DFT results

Formula & Symmetry & Functional & Result \\
\hline
CaPdSi & P2$_1$3, No. 198 & r2SCAN & states at the Fermi level per eV per atom of its element (Ca 3d) 0.18; states at the Fermi level per eV per atom of its element (Pd 4d) 0.092; states at the Fermi level per eV per atom of its element (Si 3p) 0.30 \\
TiFe$_4$Sn & F-43m, No. 216 & r2SCAN & states at the Fermi level per eV per atom of its element (Ti 3d) 0.32; states at the Fermi level per eV per atom of its element (Fe 3d) 0.32; states at the Fermi level per eV per atom of its element (Sn 5s) 0.011; states at the Fermi level per eV per atom of its element (Sn 5p) 0.29 \\
AuInSn2 & Cmcm & r2SCAN & states at the Fermi level per eV per atom of its element (Au 5d) 0.082; states at the Fermi level per eV per atom of its element (In 5s) 0.12; states at the Fermi level per eV per atom of its element (In 5p) 0.32; states at the Fermi level per eV per atom of its element (Sn 5s) 0.074; states at the Fermi level per eV per atom of its element (Sn 5p) 0.42 \\
Sr$_2$MnCmO$_6$ & P2$_1$/c, No. 14 & r2SCAN+U & states at the Fermi level per eV per atom of its element (Sr 4d) 0.009; states at the Fermi level per eV per atom of its element (Mn 3d) 0.12; states at the Fermi level per eV per atom of its element (Cm 6d) 0.019; states at the Fermi level per eV per atom of its element (Cm 5f) 1.34; states at the Fermi level per eV per atom of its element (O 2p) 0.25 \\
Ti$_2$Cu$_2$Ga$_3$ & Cmcm, No. 63 & r2SCAN & states at the Fermi level per eV per atom of its element (Ti 3d) 0.90; states at the Fermi level per eV per atom of its element (Cu 3d) 0.092; states at the Fermi level per eV per atom of its element (Ga 4s) 0.023; states at the Fermi level per eV per atom of its element (Ga 4p) 0.20 \\
Y$_3$RuRh$_2$ & P4/mmm, No. 123 & r2SCAN & states at the Fermi level per eV per atom of its element (Y 4d) 0.29; states at the Fermi level per eV per atom of its element (Ru 4d) 0.29; states at the Fermi level per eV per atom of its element (Rh 4d) 0.27 \\
CeNiP$_2$ & I-4m2, No. 119 & r2SCAN & states at the Fermi level per eV per atom of its element (Ce 5d) 0.30; states at the Fermi level per eV per atom of its element (Ce 4f) 1.23; states at the Fermi level per eV per atom of its element (Ni 3d) 0.19; states at the Fermi level per eV per atom of its element (P 3p) 0.10 \\
YFe$_3$Si$_2$ & P6/mmm, No. 191 & r2SCAN & states at the Fermi level per eV per atom of its element (Y 4d) 0.22; states at the Fermi level per eV per atom of its element (Fe 3d) 0.24; states at the Fermi level per eV per atom of its element (Si 3p) 0.085 \\
CaLa2Ni3Pt6 & R-3m & r2SCAN & states at the Fermi level per eV per atom of its element (Ca 3d) 0.15; states at the Fermi level per eV per atom of its element (La 5d) 0.36; states at the Fermi level per eV per atom of its element (La 4f) 0.046; states at the Fermi level per eV per atom of its element (Ni 3d) 0.63; states at the Fermi level per eV per atom of its element (Pt 5d) 0.30 \\
Fe$_4$Pd$_{15}$Sn & P4/mmm, No. 123 & r2SCAN & states at the Fermi level per eV per atom of its element (Fe 3d) 0.30; states at the Fermi level per eV per atom of its element (Pd 4d) 0.36; states at the Fermi level per eV per atom of its element (Sn 5s) 0.056; states at the Fermi level per eV per atom of its element (Sn 5p) 0.22 \\
RbPtNpS$_3$ & Cmcm, No. 63 & r2SCAN+rVV10 & states at the Fermi level per eV per atom of its element (Pt 5d) 0.46; states at the Fermi level per eV per atom of its element (Np 6d) 0.045; states at the Fermi level per eV per atom of its element (Np 5f) 0.53; states at the Fermi level per eV per atom of its element (S 3p) 0.18 \\
FeNi2InN & P4/mmm & r2SCAN & states at the Fermi level per eV per atom of its element (Fe 3d) 0.36; states at the Fermi level per eV per atom of its element (Ni 3d) 0.21; states at the Fermi level per eV per atom of its element (In 5s) 0.041; states at the Fermi level per eV per atom of its element (In 5p) 0.062; states at the Fermi level per eV per atom of its element (N 2p) 0.077 \\